Calculations on the N-P pair (N(C)–P(Si)) in 4H-SiC (4H polytype, charge 0, Cs symmetry, atom: the defect's P, with 3 C and 3 Si as neighbours) with r2SCAN yield an Einstein frequency along the stiffest axis (all other atoms fixed) of 543 cm-1, a single-atom vibrational frequency along the axis of intermediate stiffness with all other atoms frozen of 541 cm-1 and an Einstein-oscillator wavenumber ν̃_E for one atom vibrating along its axis of smallest force constant in an otherwise rigid lattice of 305 cm-1.
With r2SCAN, we obtain for the S-Ti pair (S(O)–Ti(Hf)) in m-HfO₂ (charge +4, at a 3-fold site of O, C1 symmetry, atom: the defect's S, with 2 O, 1 Ti and 2 Hf as neighbours) an Einstein frequency along the stiffest axis (all other atoms fixed) of 576 cm-1, a single-atom vibrational frequency along the axis of intermediate stiffness with all other atoms frozen of 514 cm-1 and an Einstein-oscillator wavenumber ν̃_E for one atom vibrating along its axis of smallest force constant in an otherwise rigid lattice of 398 cm-1.
With r2SCAN, we obtain for the N-vacancy pair (N(O)–v(In)) in c-In₂O₃ (charge 0, C1 symmetry, atom: the defect's N, with 1 O and 1 In as neighbours) an Einstein frequency along the stiffest axis (all other atoms fixed) of 1081 cm-1, a single-atom vibrational frequency along the axis of intermediate stiffness with all other atoms frozen of 255 cm-1 and an Einstein-oscillator wavenumber ν̃_E for one atom vibrating along its axis of smallest force constant in an otherwise rigid lattice of 234 cm-1.
With HSE06 at r2SCAN's lattice, we obtain for the Al-O pair (Al(C)–O(C)) in diamond (C) (charge 0, Cs symmetry, atom: the defect's O, with 2 C and 1 Al as neighbours) an Einstein frequency along the stiffest axis (all other atoms fixed) of 896 cm-1.
Calculations on the S-C pair (S(Si)–Cᵢ) in diamond cubic Si (space group Fd-3m) (charge +1, Cs symmetry, atom: the defect's S, with 1 C and 2 Si as neighbours) with r2SCAN yield an Einstein frequency along the stiffest axis (all other atoms fixed) of 450 cm-1, a single-atom vibrational frequency along the axis of intermediate stiffness with all other atoms frozen of 319 cm-1 and an Einstein-oscillator wavenumber ν̃_E for one atom vibrating along its axis of smallest force constant in an otherwise rigid lattice of 185 cm-1.
Calculations on the F-Ge pair (F(N)–Ge(Ga)) in wurtzite GaN (charge +1, Cs symmetry, atom: the defect's F, with 3 Ga as neighbours) with PBEsol at r2SCAN's lattice yield an Einstein frequency along the stiffest axis (all other atoms fixed) of 320 cm-1.
With r2SCAN, we obtain for N on O's site next to N on O's site in rhombohedral LaAlO3 (space group R-3c) (charge +3, C1 symmetry, atom: one of the defect's two N, with 1 N, 1 Al and 2 La as neighbours) an Einstein frequency along the stiffest axis (all other atoms fixed) of 1350 cm-1, a single-atom vibrational frequency along the axis of intermediate stiffness with all other atoms frozen of 407 cm-1 and an Einstein-oscillator wavenumber ν̃_E for one atom vibrating along its axis of smallest force constant in an otherwise rigid lattice of 304 cm-1.
With r2SCAN, we obtain for the La-H pair (La(Ca)–Hᵢ) in fluorite CaF₂ (charge 0, C4v symmetry, atom: the defect's H, with 1 La, 8 F and 3 Ca as neighbours) an Einstein frequency along the stiffest axis (all other atoms fixed) of 1089 cm-1, a single-atom vibrational frequency along the axis of intermediate stiffness with all other atoms frozen of 951 cm-1 and an Einstein-oscillator wavenumber ν̃_E for one atom vibrating along its axis of smallest force constant in an otherwise rigid lattice of 943 cm-1.